DFT results

phonons alone in PBEsol, at 300 K predicts that HfZr (P-6m2) has a mean free path of electrons at 300 K of 4.0 nm.
phonons alone in PBEsol, at 300 K gives WNiP2 (P63/mmc) a mean free path of electrons at 300 K of 11.1 nm.